{"formula": "indium(III) phosphide (InP)", "case": "ruthenium atom occupying an indium lattice site", "xc": "HSE06", "dNN(Ru–P) at q = 0 [angstrom]": 2.30, "ruthenium displacement from the lattice site in the 0 charge state [angstrom]": 0.05, "dNN(Ru–P) at q = -1 [angstrom]": 2.28, "ruthenium displacement from the lattice site in the -1 charge state [angstrom]": 0.21}